Calculated properties

TiN(111), with a full layer of NH in the places of the next N, Si atom (in SiH3; bonded to 3 H, and to N of the surface) of the adsorbed product of the step N-H* + SiH3(NiPr2) → N-SiH3* + HNiPr2, coverage 1.08 per nm²; RPBE ΔSCF on r²SCAN+rVV10 geometries (remark: not checked against measurements; an idealized termination; the product may have lower forms; the hole is probably overscreened in this small cell); ΔBE(Si 2p3/2) vs. Si bonded to 3 H and N in SiH$_{3}$(NiPr$_{2}$)(g) (adsorbate-free surface work function added) -2.99 eV
aluminium nitride, substitutional Zr on the Al site, charge -1, spin 1, about C3v symmetry, nucleus: Zr with 5 N at 2.14 to 2.66 Å, part of the defect and with the most spin; HSE06 (remark: hardly checked against measurements for such a metal; the orbital term is left out, and may be large; the isotropic part lacks core polarization); ⁹¹Zr anisotropic hyperfine coupling constant b (A∥ = a + 2b) -6.67 MHz
one Pb atom on free-standing monolayer 1T-PtSe2 with one Pt vacancy; RPBE on r²SCAN+rVV10 geometries (remark: the same calculation in r2SCAN+rVV10 missed its lab check; the atom pulls one of the sheet's from its place); relative energy of the permeation transition state (reference: isolated atom) -1.76 eV; E$_{TS}$ for penetration vs. adatom on the pristine sheet -0.75 eV
gaseous W(NtBu)2, name: bis(tert-butylimido)tungsten; G0W0@ωB97X-D3(BJ)//ωB97X-D3(BJ) (remark: not checked against measurements; spin-contaminated); ionization energy of occupied level 1, counted from the highest, degenerate levels grouped 6.9 eV; ionization energy of occupied level 2, counted from the highest, degenerate levels grouped 9.0 eV; ionization energy of occupied level 3, counted from the highest, degenerate levels grouped 9.4 eV; ionization energy of occupied level 4, counted from the highest, degenerate levels grouped 10.1 eV; ionization energy of occupied level 5, counted from the highest, degenerate levels grouped 11.8 eV; ionization energy of occupied level 6, counted from the highest, degenerate levels grouped 12.3 eV
4H-SiC(1-100) with an overlayer of SiO$_{2}$, O atom (bonded to 1 C at 1.34 Å and 1 Si at 1.64 Å with an angle of 139°; bonded to the added C; 1.3 Å into the amorphous SiO2 from the interface) at interstitial C (charge -1; spin moment 1 μB; 1.2 Å into the amorphous SiO2 from the interface) in a stack; PBEsol ΔSCF on HSE06 geometries (remark: atoms' shifts narrowly missed their lab check; one small model of the interface; the mean of any spin-split line); O 1s BE shift vs. the same atom without the defect -0.11 eV
h-BN (space group P63/mmc), Al on B's site next to a vacancy of N, at the measured lattice, charge 0, spin 1/2, about C2 symmetry, nucleus: N with 2 B at 1.41 to 1.43 Å and 1 Al at 1.79 Å, 2.9 Å from the atom with the most spin, mean of 2 alike; HSE06; site-projected net spin of p character (PAW sphere) 0.006 electrons
bare θ-TaN(0001), ending in Ta, ordered monolayer of the thiol C4H10S (R-SH → RS* + ½ H2, R = butyl), 3.84 molecules per nm², 2 per cell; r²SCAN+rVV10 on rev-vdW-DF2 geometries (remark: this kind of calculation missed its lab check; such changes were mostly too negative); Φ$_{coated}$ − Φ$_{uncoated}$ -2.01 eV
P3̅m1 HfS$_{2}$ with V at 1.7×10²¹ cm⁻³ on 11.1% of Hf sites, bulk layered crystal, periodic array of neutral dopants, at the undoped r2SCAN+rVV10 lattice, no spin-orbit coupling; HSE06 on r²SCAN+rVV10 geometries (remark: not checked against measurements; one dopant per cell can't show mixed charge states); number of free carriers per dopant atom in the host bands 0.00
C-type yttrium(III) oxide, substitutional N on the O site, net spin 1 μB at charge +2 and 0 μB at charge +1; DD-r²SCAN (remark: one charge is never the lowest (negative U); the spin is unsure); configuration coordinate displacement ΔQ for the +2/+1 transition 2.21 amu^½ Å; maximum ionic displacement between the +2 and +1 charge states 0.12 Å
Ga-Zn-O in the amorphous phase (Ga:Zn at. ratio 1:2), O atom (bonded to 1 Ga and 3 Zn; 3.12 Å from the defect) at an O vacancy (charge 0; the missing O was bonded to 3 Ga; nearest metals Ga at 1.4 Å, Ga at 1.7 Å, Ga at 2.4 Å, Zn at 3.4 Å and Zn at 3.7 Å); HSE06 on r²SCAN geometries (remark: such values missed their lab check; a learned potential made the glass; includes a lasting rearrangement of the glass); C_Q (e²qQ/h) of ¹⁷O -2.01 MHz
the reaction SiFI2* → SiFI* + I* on Si-terminated HfSi(210) (axes b < c < a); harmonic transition-state theory on RPBE//rev-vdW-DF2; log10 of the forward rate constant in s⁻¹ at 200 °C 11.7; log10 of the forward rate constant in s⁻¹ at 300 °C 11.9; log10 of the forward rate constant in s⁻¹ at 400 °C 12.0; log10 k$_{b}$ (s⁻¹ per site, unit coverages) at 300 °C 11.0
reaction Ir(EtCp)(cod)* → Ir(cyclo[C(CHCH3)CHCHCHCH])(cod)* + H* on Ir(211) precovered with 7.7 O per nm², 1.82 nm² cell, cod: 1,5-cyclooctadiene; RPBE//rev-vdW-DF2 (remark: any barrier to entering the layer is left out); transition-state energy referenced to the vapor-phase reactant 0.92 eV
reaction Ru(MeCp)2* → Ru(cyclo[C(CH2)CHCHCHCH])(MeCp)* + H* on Ru(0001) precovered with 10.1 H per nm², 1.59 nm² cell; optB88-vdW//rev-vdW-DF2 (remark: the same calculation in rev-vdW-DF2 missed its lab check on clean surfaces' barriers; the search may have missed a lower arrangement of the layer); transition-state energy relative to the adsorbed reactant 0.66 eV; coverage-induced shift of the transition-state energy from its clean-surface value, both relative to the gas phase 0.27 eV
zircon (ZrSiO$_{4}$), substitutional Na on the Si site, with the pure elements as reservoirs; rev-vdW-DF2 with HSE06 band edges (remark: not converged with the cell's size; an unsure finite-size correction; not checked against measurements); E$_{form}$ (E$_{F}$ at midgap) 8.51 eV; stable charge state q at midgap E$_{F}$ -3 e
beta-trisilicon tetranitride (space group P6$_{3}$/m, no. 176), substitutional Pb on the Si site, charge -1, spin 1/2, about Cs symmetry, nucleus: Si with 4 N at 1.70 to 1.73 Å, 5.89 Å from the atom with the most spin, mean of 2 alike; HSE06 (remark: this charge is never the stable one; the isotropic part lacks core polarization); Si-29 contact hyperfine constant -9.48 MHz; b(²⁹Si) (A∥ = a + 2b) -0.47 MHz
palladium monosilicide (space group Pnma, no. 62), free-standing 0.86 nm diameter [001] nanowire, 24 atoms per repeat, as Pd12Si12; RPBE on rescaled r²SCAN geometries (remark: this method missed its lab check on elements' work functions; partly reconstructed from the ideal cut); work function Φ 4.62 eV
bare Rh(111), ordered monolayer of the alkyne C8H6 (R-C≡CH → RCC* + ½ H2, R = phenyl), 4.6 molecules per nm², 2 per cell; BEEF-vdW on rev-vdW-DF2 geometries (remark: this kind of calculation missed its lab check; such changes were mostly too negative); Φ$_{coated}$ − Φ$_{uncoated}$ -1.43 eV
cubic diamond (carbon), Au at a substitutional site, charge +2, spin 1/2, about C3v symmetry, nucleus: C with 3 C at 1.48 to 1.51 Å and 1 Au at 1.90 Å, 3.16 Å from the atom with the most spin, mean of 3 alike; r²SCAN on HSE06 geometries; spin-up minus spin-down electron count in the atom's Voronoi cell 0.042 electrons
amorphous HfO$_{2}$/monolayer WS$_{2}$ stack, S atom (bonded to 3 W at 2.37 Å; 3.2 Å from the defect's centre; 1.4 Å into the monolayer WS2 from the other interface) at an S vacancy (charge 0; 1.5 Å into the monolayer WS2 from the interface) in a stack; r²SCAN ΔSCF on HSE06+D3(BJ) geometries (remark: atoms' shifts narrowly missed their lab check; one small model of the interface); S 2p BE shift vs. the same atom without the defect -0.07 eV
loss of one Cl atom from adsorbed SiCl$_{3}$OH to the surface, forming SiCl$_{2}$OH* and Cl*, on Si-terminated Mo$_{5}$Si$_{3}$(110); harmonic transition-state theory on optB88-vdW//rev-vdW-DF2 (remark: the same calculation in rev-vdW-DF2 missed its lab check on barriers); log10 of the forward rate constant in s⁻¹ at 200 °C 5.1; log10 of the forward rate constant in s⁻¹ at 300 °C 6.3; log10 of the forward rate constant in s⁻¹ at 400 °C 7.2; log10 k$_{b}$ (s⁻¹ per site, unit coverages) at 300 °C -6.6; log10 of the reactive sticking coefficient at 300 °C -5.6
amorphous 2:3:1 indium-gallium-zinc oxide, Ga atom (bonded to 4 O; 2.28 Å from the defect) at an O vacancy holding one H (charge -1; as H on metal; the missing O was bonded to 2 In and 1 Ga; nearest metals In at 1.6 Å, Ga at 2.4 Å, In at 2.4 Å, Ga at 2.8 Å and Zn at 3.1 Å); HSE06 on r²SCAN geometries (remark: such values missed their lab check; a learned potential made the glass; metals trap two of the electrons, and in HSE06 such forms are almost never as stable as charge +1; the sign means little, as η is near 1); C_Q(⁷¹Ga) -11.5 MHz
bilayer of α-In2Se3-type Al2Te3 (fourfold side down) sliding from AbBcA BaAcB to AbBcA CbBaC stacking, sites lettered from the bottom, anions in capitals; r²SCAN+rVV10 (remark: not checked against measurements); lone α-In$_{2}$Se$_{3}$-type Al$_{2}$Te$_{3}$ layer potential step magnitude on this lattice 1.431 V
monoclinic hafnium dioxide, Si–Ta complex ($\mathrm{Si_{Hf}}$–$\mathrm{Ta_{Hf}}$), charge 0, spin 1/2, about C1 symmetry, nucleus: O with 1 Si at 1.67 Å and 2 Hf at 2.13 to 2.18 Å, 1.67 Å from the atom with the most spin; DD-PBE0 on HSE06 geometries; isotropic ¹⁷O HFCC -67.2 MHz; axial component of the ¹⁷O hyperfine tensor, (A∥ − A$_{iso}$)/2 -8.94 MHz; ¹⁷O quadrupole coupling constant -3.27 MHz; spin-up minus spin-down electron count in the atom's Voronoi cell 0.056 electrons
the reaction Si3H8* → SiH3SiH2* + SiH3* on Co/Si-terminated CoSi(100) precovered with 3.4 CH2CHCH2 per nm², 1.17 nm² cell; r²SCAN+rVV10//rev-vdW-DF2 (remark: not checked against measurements; the layer rearranges into a higher form than its reference, and a lower one may exist; it may split as it lands; the slab's lower magnetic state isn't used); reaction energy relative to isolated adsorbed species, without coadsorbate interactions -0.84 eV
the reaction MoOCl4* → MoOCl3* + Cl* on Si-terminated Mo3Si(110) precovered with 7.4 Cl per nm², 1.35 nm² cell; harmonic transition-state theory on optB88-vdW//rev-vdW-DF2 (remark: the same calculation in rev-vdW-DF2 missed its lab check on clean surfaces' barriers; the layer rearranges into a higher form than its reference, and a lower one may exist; only an estimate, as no saddle converged; may be too fast, as any rise to the separated fragments isn't counted); log10 of the forward rate constant in s⁻¹ at 200 °C -5.1; log10 of the forward rate constant in s⁻¹ at 300 °C -2.4; log10 of the forward rate constant in s⁻¹ at 400 °C -0.5
alpha-aluminium oxide (space group R-3c, no. 167), C–C complex ($\mathrm{C_{Al}}$–$\mathrm{C_{O}}$), in its lowest form at each charge; HSE06 (remark: not checked against measurements); relaxation volume in charge state -1 with the Fermi level at the valence band maximum 3.3 Å^3; charge-state -1 relaxation volume, Fermi level pinned to the conduction band edge -4.9 Å^3; change in formation energy per unit tensile biaxial strain in the (001) plane for charge state -1 with the Fermi level at the valence band maximum -44 meV/%; lowest slope of formation energy vs. tensile strain among defect orientations, uniaxial stress along [100], charge -1, Fermi level at the valence band maximum -26 meV/%; strain coefficient of the formation energy (tension positive) for uniaxial loading along [100] with free lateral relaxation, most positive over orientations, charge -1, Fermi level at E$_{V}$ -10 meV/%
AcBbA BcCaB-stacked bilayer In$_{2}$S$_{3}$ (α-In$_{2}$Se$_{3}$ structure) with the tetrahedral sides facing each other, at -4% biaxial strain, sites lettered from the bottom, anions in capitals; HSE06 on r²SCAN+rVV10 geometries (remark: not checked against measurements; a layer's own planes slip at some shifts, so it may keep its form only by symmetry); calculated bandgap 1.84 eV
gaseous PtMe3(OH), name: hydroxotrimethylplatinum; G0W0@ωB97X-D3(BJ)//ωB97X-D3(BJ) (remark: not checked against measurements); ionization energy of occupied level 13, counted from the highest, degenerate levels grouped 15.9 eV; ionization energy of occupied level 14, counted from the highest, degenerate levels grouped 21.8 eV; ionization energy of occupied level 15, counted from the highest, degenerate levels grouped 22.4 eV; ionization energy of occupied level 16, counted from the highest, degenerate levels grouped 22.9 eV; ionization energy of occupied level 17, counted from the highest, degenerate levels grouped 28.8 eV
amorphous In-Ga oxide (In:Ga = 1:2), O atom (bonded to 3 Ga; 2.38 Å from the defect) at an O vacancy holding two H (charge +2; as one H on metal and a hydroxyl; the missing O was bonded to 3 Ga; nearest metals Ga at 1.8 Å, Ga at 2.3 Å, Ga at 2.7 Å, Ga at 3.0 Å and Ga at 3.0 Å); LAK on r²SCAN geometries (remark: such values missed their lab check; a learned potential made the glass); C_Q (e²qQ/h) of ¹⁷O 6.51 MHz
wurtzite GaN (space group P63mc), Al on Ga's site next to interstitial F, charge 0, spin 1/2, about Cs symmetry, nucleus: N with 4 Ga at 1.92 to 1.96 Å, 2.79 Å from the atom with the most spin, mean of 2 alike; r²SCAN on HSE06 geometries (remark: this charge is never the stable one; in a test radical the isotropic part was over 25% off the all-electron value); ¹⁴N Fermi contact hyperfine constant 2.32 MHz; ¹⁴N anisotropic hyperfine constant b (A∥ = a + 2b) 1.24 MHz
CH$_{3}$CH(CH$_{3}$)OH(ads) → CH$_{3}$CH(CH$_{3}$)O(ads) + H(ads) on Ti$_{5}$Si$_{3}$(0001) with mixed Si/Ti termination; RPBE//rev-vdW-DF2 (remark: the program warned about an electronic state; the saddle is mainly another motion than the bond's breaking); transition-state energy relative to the adsorbed reactant 0.47 eV; transition-state energy referenced to the vapor-phase reactant -0.03 eV
wurtzite CdSe (space group P63mc), Pb on Cd's site; r²SCAN+rVV10 with HSE06 band edges (remark: a further charge may be stable; a charge may not be stable); max. stable charge state q 2 e